crystal & space group & system & functional & result \\
\hline
HgSn$_{3}$TeSe$_{3}$ & #38 & - & optB88-vdW & electronic DOS in a window of about ±0.2 eV centered on the Fermi energy 0.234 states/eV per atom \\
Ti$_{2}$SiMoC$_{4}$ & #156 & biaxially strained by -2% in the (0001) plane & DFT (PBEsol) & electronic DOS in a window of about ±0.4 eV centered on the Fermi energy 0.368 states/eV per atom; strain energy E$_{s}$ 9.839 meV/atom; average of the two in-plane principal stresses (tension taken as positive) -6.638 GPa \\
Ta$_{5}$Cr$_{2}$ & #166 & biaxially strained by -1.5% in the (0001) plane & DFT (PBEsol) & volume per atom 15.6 Å³ per atom \\
CaPd4O8 & R-3m & +3% biaxial strain in the (0001) plane & DFT (PBEsol) & strain energy E$_{s}$ 17.24 meV/atom; average of the two in-plane principal stresses (tension taken as positive) 6.447 GPa \\
SnGe & #51 & - & DFT (r2SCAN) & polycrystalline shear wave velocity 2.458 km/s; Debye temperature Θ$_{D}$ from the average sound velocity 264.7 K \\
NbHf2Te3SSe2 & Cm & - & HSE12s+SOC & computed band gap 0.00 eV \\
ZrMnPd$_{6}$ & #123 & - & MACE-MPA-0 (machine-learned potential) & single-crystal elastic constant C44 91.62 GPa; Poisson's ratio ν$_{H}$ in the Hill approximation 0.302; longitudinal acoustic velocity (polycrystalline average) 4.959 km/s; polycrystalline shear wave velocity 2.641 km/s; Debye temperature Θ$_{D}$ from the average sound velocity 348.5 K \\
Na$_{2}$ZnBr$_{4}$ & #65 & biaxially strained by +2% in the (001) plane & hybrid DFT (HSE06) & longest Br bond length in the first coordination shell 3.014 Å; out-of-plane strain normal to (001) -1.004 % \\
LiZn$_{2}$AlO$_{4}$ & #121 & - & OFR2 & hole conductivity effective mass (directional harmonic mean) 0.986 m_e \\
Hf$_{3}$TiRh$_{4}$As$_{4}$ & #6 & - & hybrid DFT (HSE06) & ΔH$_{f}$ -1.19 eV/atom \\
TiTe & P-6m2 & - & r2SCAN+D3(BJ)-ATM & ΔH$_{f}$ -0.75 eV/atom \\
CoPt$_{6}$Sn & #123 & biaxially strained by +1% in the (001) plane & DFT (r2SCAN) & magnetic moment 0.47 Bohr magnetons per atom \\
ScAl3B2N6 & P3m1 & at 10 GPa & DFT (PBEsol) & volume per atom 9.1 Å³ per atom \\
FePd$_{6}$Ni$_{2}$ & #69 & biaxially strained by +2.4% in the (001) plane & PET-OMat-S (machine-learned potential) & strain energy E$_{s}$ 8.226 meV/atom; average of the two in-plane principal stresses (tension taken as positive) 3.753 GPa \\
CoAuCu$_{2}$In$_{8}$ & #139 & - & DFT (PBEsol) & electronic DOS in a window of about ±0.4 eV centered on the Fermi energy 0.472 states/eV per atom \\
In2AlAs3 & I4/mmm & on the lattice of In2GaAs3 & DFT (LDA) & electronic DOS in a window of about ±0.2 eV centered on the Fermi energy 0.523 states/eV per atom \\